Simulation summary

α-Al2O3 in R-3c, interstitial Fe, charge +1, spin 3/2, about Ci symmetry, nucleus: Al with 6 O at 1.84 to 1.98 Å, 3.69 Å from the atom with the most spin, mean of 2 alike by PBEsol on HSE06 geometries (remark: the isotropic part lacks core polarization) → ²⁷Al isotropic hyperfine coupling constant 1.78 MHz, axial part b of the aluminum-27 hyperfine interaction (A∥ = A_iso + 2b) 0.45 MHz